DFT results

Crystal  Space group  Method  Result
AgBO2  C2/c  HSE06+D3  mean distance from Ag to its 2 nearest neighbours 2.179 Å
Ag3LiGe2O6  P21  HSE06 hybrid DFT  mean distance from Ag to its 2 nearest neighbours 2.277 Å; mean distance from Li to its 2 nearest neighbours 1.955 Å